F/Si(100)-(2×1) (two F per dimer, one on each atom), one impact of a neutral 15 eV Ar atom, incident along the normal, aimed at a point 0.1 Å from the highest atom, which is F, on a line that passes 0.11 Å from F 1.5 Å above the top and 0.60 Å from Si at the top, slab at 0 K, at the moment of the greatest force on the projectile
functional: RPBE on r²SCAN geometries
remark: not checked against measurements; one trajectory, not a mean
E_pot − E_pot(slab at rest, projectile at ∞): 6.86 eV

pristine Pt(111), one impact of a neutral 6.8 eV Xe atom, incident at 30° from the normal, on a line that passes 1.73 Å from Pt at the top and 1.21 Å from Pt at the top, slab at 0 K, at the moment of the greatest force on the projectile
functional: PBEsol on r²SCAN geometries
remark: not checked against measurements; one trajectory, not a mean
E_pot − E_pot(slab at rest, projectile at ∞): 3.17 eV

fluorinated monoclinic HfO2(-111) with 18.3 × 10¹⁴ F atoms/cm², one impact of a neutral 25 eV H atom, incident along the normal, on a line that passes 1.14 Å from F 1.0 Å above the top and 1.30 Å from Hf 0.5 Å below the top, slab at 0 K, at the moment of the greatest force on the projectile
functional: PBEsol on r²SCAN geometries
remark: not checked against measurements; one trajectory, not a mean
E_pot − E_pot(slab at rest, projectile at ∞): 14.37 eV

pristine W(100), one impact of a neutral 8 eV He atom, incident along the normal, on a line that passes 0.19 Å from W 1.5 Å below the top and 0.21 Å from W 4.7 Å below the top, slab at 0 K, at the moment of the greatest force on the projectile
functional: r²SCAN+rVV10 on r²SCAN geometries
remark: not checked against measurements; one trajectory, not a mean
E_pot − E_pot(slab at rest, projectile at ∞): 7.29 eV

single layer of MoS2, one impact of a neutral 25 eV Ar atom, incident along the normal, aimed at a point 0.1 Å from the middle of the widest gap between the top atoms, on a line that passes 1.73 Å from S at the top and 1.87 Å from S at the top, slab at 0 K, at the moment of the greatest force on the projectile
functional: r²SCAN+rVV10 on r²SCAN geometries
remark: not checked against measurements; one trajectory, not a mean
E_pot − E_pot(slab at rest, projectile at ∞): 10.90 eV

pristine Cu(111), one impact of a neutral 5 eV H atom, incident along the normal, on a line that passes 0.71 Å from Cu at the top and 1.90 Å from Cu at the top, slab at 0 K, at the moment of the greatest force on the projectile
functional: PBEsol on r²SCAN geometries
remark: not checked against measurements; one trajectory, not a mean; leaves out the loss to the electrons, which may be larger
E_pot − E_pot(slab at rest, projectile at ∞): 1.51 eV

graphite (0001), one impact of a neutral 36 eV Ar atom, incident along the normal, aimed at a point 0.1 Å from the middle of the widest gap between the top atoms, on a line that passes 1.32 Å from C at the top and 1.36 Å from C at the top, slab at 0 K, at the moment of the greatest force on the projectile
functional: PBEsol on r²SCAN geometries
remark: not checked against measurements; one trajectory, not a mean
E_pot − E_pot(slab at rest, projectile at ∞): 18.65 eV

pristine Mo(110), one impact of a neutral 25 eV F atom, incident along the normal, aimed at a point 0.1 Å from the highest Mo atom, on a line that passes 0.10 Å from Mo at the top and 1.47 Å from Mo 2.1 Å below the top, slab at 0 K, at the moment of the greatest force on the projectile
functional: RPBE on r²SCAN geometries
remark: not checked against measurements; one trajectory, not a mean
E_pot − E_pot(slab at rest, projectile at ∞): 21.49 eV